Calculated properties

## MgCoF₅ [C2/c, no. 15]
r2SCAN+U shifted to the HSE06 gap results
onset of direct absorption at 1 per μm: 4.57 eV
computed onset above band gap: 0.35 eV
onset of direct absorption at 10 per μm: 4.99 eV
direct absorption at 589 nm: 0.00 per μm
efficiency of an ideal solar cell 0.5 μm thick by direct absorption: 0.0 %